Computed values

r2SCAN gives S(Te) (site 1 of 5) in MgCd5SeTe5 (space group Pm) (site fraction 1/10) a substitutional energy of -0.4 eV.